Computed values

We ran rev-vdW-DF2//r²SCAN+rVV10 on the reaction O-SiH3* + MeOH → O-SiH2(OMe)* + H2 (co-reactant's ligand exchange; following O-H* + SiH3(NiPr2) → O-SiH3* + HNiPr2; the grafted Si is bonded to one O of the surface) on α-cristobalite SiO$_{2}$(101) surface with 4.9 single silanol groups/nm² (1.63 nm² supercell) (remark: r2SCAN+rVV10 missed its lab check on barriers; a higher saddle may lie on the way) and found that its E$_{a}$ (from the adsorbed state) is 1.38 eV, its E$_{TS}$ relative to the separated reactants is 0.61 eV and its reverse barrier from the adsorbed products is 1.94 eV.